MACE-MPA-0 (machine-learned potential) gives HfWO4 [P21/c] (+0.5% uniaxial strain along [010]) an energy relative to the unstrained cell of 0.073 meV/atom and a uniaxial stress, positive in tension of 0.345 GPa.